Relaxed structures from a DFT study of Si on As's site at the Ga core of the Lomer edge dislocation in GaAs (F-43m)

They can include metastable forms and reference structures, such as a clean host or a free molecule. Learned potentials proposed many of the starting structures, and made any amorphous part.

The defect in the dipole's cell (As279Ga280Si, charge +1), relaxed in r2SCAN:
560
Lattice="19.9079 -20.1493 -2.0116 19.9108 20.1493 1.9971 0 0 16.0337" pbc="T T T"
Ga 19.908 -18.01 -0.008
As 21.982 -16.556 -0.009
As 18.045 -16.509 -0.008
Ga 24.413 -12.281 -0.01
Ga 20.426 -12.249 -0.009
Ga 16.536 -12.139 -0.006
Ga 12.625 -11.974 -0.005
As 26.49 -10.877 -0.012
As 18.522 -10.751 -0.007
As 22.44 -10.81 -0.01
As 10.611 -10.668 -0.004
As 14.631 -10.673 -0.006
Ga 8.629 -6.67 -0.003
Ga 12.595 -6.673 -0.005
Ga 16.501 -6.568 -0.008
Ga 20.38 -6.486 -0.01
Ga 24.385 -6.472 -0.011
Ga 28.471 -6.382 -0.012
Ga 32.579 -6.382 -0.012
As 10.614 -5.358 -0.006
As 6.726 -5.215 -0.002
As 14.506 -5.227 -0.008
As 18.369 -5.052 -0.011
As 22.327 -5.035 -0.01
As 26.363 -4.98 -0.011
As 34.687 -4.979 -0.013
As 30.525 -4.859 -0.012
Ga 9.386 -1.206 0.01
Ga 11.831 -1.249 0.015
Ga 15.781 -0.899 -0.039
Ga 1.513 -0.75 -0.003
Ga 5.524 -0.824 -0.005
Ga 19.737 -0.762 -0.011
Ga 23.752 -0.706 -0.01
Ga 37.306 -0.703 -0.015
Ga 27.83 -0.624 -0.011
Ga 33.223 -0.622 -0.013
As 19.531 -19.409 1.999
Ga 18.273 -15.096 1.997
Ga 22.226 -15.142 1.998
As 20.307 -13.667 1.997
As 24.308 -13.725 1.999
As 16.465 -13.514 1.999
Ga 18.527 -9.36 1.998
Ga 22.453 -9.369 1.996
Ga 26.495 -9.39 1.997
Ga 10.611 -9.327 2.001
Ga 14.623 -9.33 1.999
As 8.604 -8.01 2.001
As 12.621 -8.012 1.999
As 16.576 -7.932 1.998
As 20.472 -7.904 1.997
As 24.462 -7.93 1.995
As 28.51 -7.879 1.993
Ga 10.613 -4.032 2
Ga 6.84 -3.852 2.001
Ga 14.402 -3.876 1.999
Ga 18.196 -3.652 1.997
Ga 22.152 -3.607 1.995
Ga 26.234 -3.525 1.994
Ga 34.822 -3.523 1.992
Ga 30.528 -3.365 1.993
As 8.796 -2.505 2
As 12.452 -2.527 2
As 5.107 -2.213 2.002
As 16.149 -2.248 1.998
As 20.074 -2.162 1.996
As 24.076 -2.124 1.995
As 36.979 -2.121 1.99
As 28.232 -2.026 1.994
As 32.821 -2.026 1.992
Ga 13.82 1.576 1.999
Ga 8.018 1.961 2.003
Ga 3.958 2.085 2.002
Ga 17.323 2.071 1.997
Ga 21.245 2.135 1.996
Ga 25.151 2.203 1.996
Ga 35.904 2.204 1.99
Ga 28.796 2.683 1.994
Ga 32.255 2.682 1.992
As 6.085 3.498 2
Si 9.929 3.543 2.003
As 15.173 3.534 1.999
As 19.176 3.599 1.998
As 23.099 3.642 1.996
As 26.779 3.938 1.994
As 34.272 3.937 1.992
As 30.525 4.282 1.993
Ga 8.574 7.737 1.999
Ga 12.625 7.715 1.999
Ga 16.708 7.871 1.998
Ga 20.705 7.904 1.997
Ga 24.597 8.012 1.995
Ga 28.508 8.175 1.994
As 10.607 9.237 2
As 14.623 9.26 1.999
As 18.688 9.337 1.998
As 22.61 9.401 1.996
As 26.502 9.477 1.995
Ga 24.642 13.593 1.995
Ga 16.759 13.678 1.999
Ga 20.768 13.674 1.997
As 18.815 15.119 1.997
As 22.779 15.113 1.996
Ga 19.931 -18.007 4.001
As 22.024 -16.565 4.001
As 18.06 -16.511 4.001
Ga 24.417 -12.278 4.006
Ga 20.429 -12.248 4.003
Ga 16.537 -12.139 4.003
Ga 12.626 -11.974 4.004
As 26.495 -10.877 4.002
As 18.524 -10.751 4.003
As 22.442 -10.81 4.002
As 10.612 -10.668 4.005
As 14.632 -10.673 4.004
Ga 8.629 -6.669 4.006
Ga 12.596 -6.673 4.004
Ga 16.502 -6.567 4.005
Ga 20.38 -6.486 4.002
Ga 24.385 -6.472 4
Ga 28.472 -6.382 3.998
Ga 32.58 -6.382 3.997
As 10.614 -5.358 4.006
As 6.726 -5.214 4.004
As 14.506 -5.227 4.006
As 18.369 -5.052 4.005
As 22.328 -5.034 4.001
As 26.363 -4.98 3.998
As 34.688 -4.979 3.996
As 30.526 -4.858 3.997
Ga 9.386 -1.205 3.99
Ga 11.832 -1.246 3.984
Ga 15.784 -0.9 4.037
Ga 5.524 -0.824 4.011
Ga 19.737 -0.762 4.004
Ga 1.514 -0.75 4.01
Ga 23.752 -0.706 4.001
Ga 37.306 -0.703 3.995
Ga 27.83 -0.624 3.998
Ga 33.224 -0.622 3.996
As 7.701 0.534 3.996
As 3.641 0.685 4.012
As 17.607 0.676 4.012
As 21.617 0.739 4.004
As 25.638 0.816 4.001
As 35.416 0.816 3.995
As 29.283 1.345 3.998
As 31.768 1.346 3.997
Ga 6.345 4.915 4.015
Ga 14.841 4.924 4.045
Ga 18.898 5.011 4.009
Ga 22.859 5.055 4.002
Ga 26.681 5.309 3.999
Ga 34.363 5.309 3.996
Ga 30.523 5.58 3.997
As 8.521 6.236 4.009
As 12.642 6.206 4.006
As 16.804 6.419 4.006
As 20.822 6.482 4.003
As 24.668 6.636 4
As 28.515 6.842 3.999
As 32.53 6.842 3.997
Ga 10.613 10.744 4.004
Ga 14.638 10.754 4.004
Ga 18.686 10.784 4.003
Ga 22.611 10.795 4
Ga 26.513 10.822 3.999
As 16.673 12.217 4.003
As 24.563 12.223 3.999
As 12.626 12.269 4.004
As 20.668 12.251 4.001
Ga 19 16.55 4.002
Ga 22.97 16.524 4
As 21.078 17.996 4
As 13.591 0.438 4.088
Ga 10.585 4.658 4.058
As 19.541 -19.406 6.006
Ga 18.281 -15.095 6.005
Ga 22.245 -15.142 6.005
As 20.319 -13.672 6.005
As 24.336 -13.738 6.003
As 16.469 -13.516 6.007
Ga 18.527 -9.36 6.008
Ga 22.453 -9.368 6.007
Ga 26.497 -9.389 6.009
Ga 10.612 -9.326 6.009
Ga 14.622 -9.33 6.008
As 8.604 -8.009 6.011
As 12.62 -8.011 6.009
As 16.575 -7.932 6.009
As 20.472 -7.904 6.008
As 24.462 -7.93 6.005
As 28.512 -7.879 6.002
Ga 10.612 -4.018 6.005
Ga 14.384 -3.864 6.007
Ga 6.845 -3.85 6.005
Ga 18.194 -3.652 6.017
Ga 22.149 -3.604 6.005
Ga 26.233 -3.524 6.003
Ga 34.823 -3.523 6.001
Ga 30.528 -3.364 6.001
As 8.792 -2.491 5.996
As 12.441 -2.502 6.005
As 16.146 -2.254 6.043
As 5.107 -2.215 6.013
As 20.069 -2.16 6.01
As 24.073 -2.123 6.005
As 36.981 -2.121 6
As 28.231 -2.026 6.003
As 32.822 -2.025 6.001
Ga 8.147 1.901 6.005
Ga 13.079 1.938 6.029
Ga 4.027 2.093 6.011
Ga 17.212 2.089 6.011
Ga 21.21 2.142 6.006
Ga 25.138 2.204 6.004
Ga 35.912 2.205 5.999
Ga 28.792 2.683 6.002
Ga 32.256 2.683 6.001
As 10.616 3.096 6.02
As 6.215 3.467 6.012
As 15.023 3.467 6.021
As 19.115 3.585 6.009
As 23.078 3.639 6.006
As 26.772 3.936 6.003
As 34.276 3.936 6.001
As 30.524 4.28 6.001
Ga 8.582 7.737 6.03
Ga 12.635 7.717 6.012
Ga 16.715 7.873 6.012
Ga 20.707 7.905 6.007
Ga 24.598 8.013 6.005
Ga 28.509 8.175 6.003
As 10.614 9.238 6.008
As 14.63 9.263 6.008
As 18.692 9.34 6.008
As 22.613 9.402 6.005
As 26.503 9.477 6.004
Ga 24.642 13.593 6.003
Ga 16.759 13.678 6.007
Ga 20.768 13.674 6.005
As 18.816 15.119 6.006
As 22.78 15.113 6.004
Ga 19.937 -18.005 8.009
As 22.032 -16.565 8.008
As 18.064 -16.511 8.009
Ga 24.426 -12.285 8.006
Ga 20.433 -12.249 8.009
Ga 16.538 -12.139 8.011
Ga 12.626 -11.975 8.012
As 26.508 -10.888 8.005
As 18.526 -10.753 8.01
As 22.449 -10.816 8.007
As 10.612 -10.668 8.013
As 14.632 -10.675 8.012
Ga 8.631 -6.665 8.014
Ga 12.591 -6.669 8.012
Ga 16.495 -6.563 8.011
Ga 20.377 -6.484 8.013
Ga 24.382 -6.468 8.007
Ga 28.473 -6.381 8.006
Ga 32.58 -6.381 8.005
As 10.612 -5.349 8.011
As 6.727 -5.212 8.01
As 14.499 -5.222 8.012
As 18.365 -5.052 8.02
As 22.324 -5.032 8.009
As 26.362 -4.979 8.007
As 34.689 -4.979 8.005
As 30.526 -4.858 8.005
Ga 9.392 -1.23 8.011
Ga 11.827 -1.231 8.012
Ga 5.536 -0.824 8.015
Ga 15.69 -0.823 8.017
Ga 1.525 -0.746 8.016
Ga 19.708 -0.749 8.01
Ga 23.74 -0.702 8.008
Ga 37.312 -0.701 8.003
Ga 27.826 -0.622 8.007
Ga 33.225 -0.621 8.005
As 7.735 0.53 8.016
As 13.486 0.527 8.014
As 3.661 0.693 8.017
As 17.568 0.689 8.014
As 21.597 0.742 8.01
As 25.629 0.817 8.009
As 35.42 0.817 8.003
As 29.281 1.346 8.006
As 31.767 1.346 8.005
Ga 10.622 4.63 8.02
Ga 6.391 4.91 8.015
Ga 14.838 4.919 8.022
Ga 18.892 5.011 8.013
Ga 22.856 5.055 8.01
Ga 26.68 5.309 8.007
Ga 34.367 5.308 8.005
Ga 30.523 5.58 8.006
As 8.577 6.206 8.012
As 12.654 6.21 8.014
As 16.802 6.415 8.013
As 20.819 6.48 8.01
As 24.667 6.635 8.008
As 28.515 6.841 8.007
As 32.531 6.841 8.005
Ga 10.617 10.744 8.014
Ga 14.641 10.755 8.013
Ga 18.688 10.785 8.012
Ga 22.613 10.796 8.009
Ga 26.514 10.822 8.008
As 16.675 12.218 8.012
As 24.564 12.224 8.007
As 12.629 12.27 8.012
As 20.669 12.252 8.01
Ga 19 16.549 8.011
Ga 22.97 16.523 8.01
As 21.079 17.996 8.011
As 19.541 -19.406 10.013
Ga 18.281 -15.095 10.013
Ga 22.245 -15.142 10.011
As 20.318 -13.672 10.012
As 24.336 -13.738 10.009
As 16.469 -13.516 10.015
Ga 18.524 -9.359 10.013
Ga 22.454 -9.37 10.009
Ga 26.495 -9.387 10.002
Ga 10.61 -9.326 10.017
Ga 14.619 -9.329 10.015
As 8.605 -8.006 10.018
As 12.617 -8.01 10.016
As 16.572 -7.931 10.014
As 20.472 -7.908 10.012
As 24.461 -7.929 10.007
As 28.512 -7.879 10.009
Ga 10.614 -4.02 10.018
Ga 6.841 -3.857 10.018
Ga 14.383 -3.861 10.016
Ga 18.17 -3.629 10.014
Ga 22.141 -3.601 10.012
Ga 26.229 -3.523 10.01
Ga 34.823 -3.523 10.009
Ga 30.527 -3.364 10.01
As 8.788 -2.503 10.017
As 12.44 -2.503 10.017
As 5.111 -2.214 10.02
As 16.115 -2.218 10.015
As 20.058 -2.154 10.014
As 24.067 -2.121 10.012
As 36.983 -2.12 10.007
As 28.228 -2.025 10.011
As 32.823 -2.025 10.009
Ga 8.168 1.912 10.019
Ga 13.048 1.916 10.016
Ga 4.039 2.097 10.02
Ga 17.189 2.1 10.014
Ga 21.2 2.145 10.013
Ga 25.134 2.205 10.013
Ga 35.915 2.206 10.007
Ga 28.791 2.683 10.01
Ga 32.256 2.683 10.009
As 10.613 3.102 10.019
As 6.228 3.468 10.018
As 14.997 3.465 10.016
As 19.105 3.584 10.014
As 23.073 3.638 10.013
As 26.77 3.936 10.011
As 34.277 3.935 10.009
As 30.524 4.28 10.01
Ga 8.598 7.715 10.016
Ga 12.635 7.72 10.017
Ga 16.715 7.871 10.015
Ga 20.707 7.904 10.014
Ga 24.598 8.013 10.012
Ga 28.509 8.175 10.011
As 10.615 9.238 10.016
As 14.631 9.263 10.016
As 18.691 9.339 10.015
As 22.612 9.402 10.013
As 26.503 9.477 10.012
Ga 24.644 13.594 10.01
Ga 16.76 13.679 10.016
Ga 20.769 13.675 10.014
As 18.817 15.12 10.015
As 22.781 15.113 10.014
Ga 19.931 -18.007 12.017
As 22.023 -16.565 12.015
As 18.06 -16.511 12.017
Ga 24.416 -12.278 12.007
Ga 20.428 -12.248 12.014
Ga 16.536 -12.139 12.018
Ga 12.625 -11.975 12.019
As 26.492 -10.874 12.006
As 18.523 -10.751 12.016
As 22.442 -10.811 12.012
As 10.611 -10.668 12.021
As 14.631 -10.674 12.018
Ga 8.63 -6.666 12.023
Ga 12.591 -6.669 12.02
Ga 16.495 -6.564 12.018
Ga 20.377 -6.485 12.012
Ga 24.383 -6.471 12.012
Ga 28.471 -6.381 12.013
Ga 32.579 -6.382 12.013
As 10.611 -5.349 12.024
As 6.727 -5.213 12.026
As 14.5 -5.223 12.019
As 18.365 -5.052 12.008
As 22.325 -5.034 12.014
As 26.361 -4.979 12.013
As 34.688 -4.979 12.013
As 30.525 -4.859 12.013
Ga 9.392 -1.23 12.023
Ga 11.826 -1.231 12.022
Ga 5.536 -0.823 12.024
Ga 15.689 -0.822 12.014
Ga 1.524 -0.746 12.024
Ga 19.708 -0.749 12.017
Ga 23.739 -0.702 12.016
Ga 37.311 -0.701 12.011
Ga 27.825 -0.622 12.015
Ga 33.225 -0.621 12.013
As 7.736 0.53 12.021
As 13.484 0.528 12.018
As 3.661 0.693 12.023
As 17.567 0.689 12.014
As 21.596 0.742 12.016
As 25.629 0.817 12.016
As 35.42 0.817 12.011
As 29.281 1.346 12.014
As 31.767 1.346 12.013
Ga 10.62 4.631 12.017
Ga 6.391 4.911 12.02
Ga 14.837 4.92 12.009
Ga 18.892 5.011 12.016
Ga 22.856 5.055 12.017
Ga 26.68 5.309 12.015
Ga 34.366 5.308 12.012
Ga 30.523 5.58 12.014
As 8.576 6.208 12.02
As 12.653 6.211 12.02
As 16.802 6.415 12.018
As 20.819 6.48 12.018
As 24.667 6.635 12.016
As 28.515 6.841 12.015
As 32.531 6.841 12.013
Ga 10.617 10.745 12.019
Ga 14.641 10.755 12.019
Ga 18.688 10.785 12.018
Ga 22.614 10.797 12.016
Ga 26.515 10.824 12.016
As 16.675 12.218 12.02
As 24.565 12.226 12.016
As 12.629 12.27 12.02
As 20.669 12.251 12.018
Ga 22.972 16.524 12.018
Ga 19.002 16.551 12.019
As 21.083 17.999 12.017
As 19.531 -19.409 14.02
Ga 18.272 -15.096 14.021
Ga 22.225 -15.142 14.017
As 20.306 -13.667 14.019
As 24.307 -13.724 14.014
As 16.464 -13.514 14.023
Ga 18.526 -9.36 14.021
Ga 22.452 -9.369 14.017
Ga 26.495 -9.389 14.014
Ga 30.521 -9.405 14.017
Ga 10.611 -9.327 14.025
Ga 14.621 -9.33 14.023
As 8.604 -8.009 14.026
As 12.62 -8.012 14.023
As 16.575 -7.933 14.021
As 20.471 -7.904 14.018
As 24.461 -7.93 14.017
As 28.51 -7.879 14.017
Ga 10.611 -4.018 14.029
Ga 6.844 -3.851 14.031
Ga 14.384 -3.866 14.024
Ga 18.193 -3.652 14.011
Ga 22.149 -3.605 14.018
Ga 26.232 -3.525 14.018
Ga 34.822 -3.523 14.017
Ga 30.527 -3.364 14.017
As 8.791 -2.491 14.036
As 12.441 -2.503 14.028
As 16.144 -2.254 13.988
As 5.107 -2.215 14.026
As 20.069 -2.161 14.016
As 24.073 -2.123 14.018
As 36.98 -2.121 14.015
As 28.23 -2.026 14.018
As 32.822 -2.026 14.016
Ga 8.149 1.904 14.032
Ga 13.075 1.94 14.003
Ga 4.027 2.094 14.028
Ga 17.211 2.09 14.017
Ga 21.209 2.142 14.02
Ga 25.138 2.204 14.021
Ga 35.912 2.205 14.015
Ga 28.792 2.683 14.019
Ga 32.256 2.683 14.017
As 10.613 3.1 14.02
As 6.215 3.467 14.023
As 15.021 3.468 14.011
As 19.114 3.585 14.02
As 23.078 3.639 14.021
As 26.771 3.936 14.019
As 34.276 3.936 14.017
As 30.524 4.28 14.018
Ga 8.578 7.742 14
Ga 12.634 7.718 14.022
Ga 16.714 7.873 14.019
Ga 20.707 7.905 14.02
Ga 24.598 8.013 14.019
Ga 28.509 8.175 14.019
As 10.613 9.239 14.024
As 14.629 9.263 14.024
As 18.691 9.34 14.022
As 22.613 9.402 14.02
As 26.503 9.478 14.019
Ga 24.644 13.593 14.022
Ga 16.759 13.678 14.024
Ga 20.768 13.674 14.022
As 18.816 15.119 14.022
As 22.78 15.112 14.021
As 13.586 0.44 15.943
As 7.702 0.535 16.041
As 3.64 0.685 16.028
As 17.606 0.676 16.015
As 21.616 0.739 16.022
As 25.638 0.815 16.024
As 35.416 0.816 16.018
As 29.283 1.345 16.023
As 31.767 1.346 16.021
Ga 10.569 4.668 15.982
Ga 6.344 4.917 16.02
Ga 14.838 4.925 15.987
Ga 18.897 5.011 16.02
Ga 22.859 5.055 16.025
Ga 26.681 5.309 16.023
Ga 34.363 5.308 16.021
Ga 30.522 5.58 16.022
As 8.515 6.247 16.016
As 12.638 6.206 16.027
As 16.802 6.419 16.025
As 20.821 6.482 16.025
As 24.668 6.636 16.024
As 28.514 6.842 16.023
As 32.529 6.842 16.021
Ga 14.638 10.754 16.028
Ga 18.686 10.784 16.027
Ga 22.611 10.795 16.025
Ga 26.513 10.822 16.024
As 16.673 12.217 16.028
As 24.563 12.223 16.025
As 12.626 12.269 16.029
As 20.668 12.251 16.026
Ga 19 16.549 16.026
Ga 22.97 16.523 16.025
As 21.078 17.996 16.023
